DFT results

## Zr$_{2}$RhNiCu$_{2}$Al$_{2}$ in #115
PET-OMat-S (machine-learned potential) results
remark: doubtful: the cell is unstable against strain in DFT
bulk modulus B: 143 GPa